DFT results

| formula | case | method | remark | (0/2-) defect level above the top of the valence band [eV] | dε(0/-2)/dP, referenced to the VBM [meV/GPa] | pressure derivative of the (0/-2) level depth below the conduction-band minimum [meV/GPa] |
|---|---|---|---|---|---|---|
| corundum (alumina) | complex formed by Ga at the Al position and Y at the Al position, most favourable atomic arrangement for each defect charge | r²SCAN | not checked against measurements | 6.50 | 43 | 7 |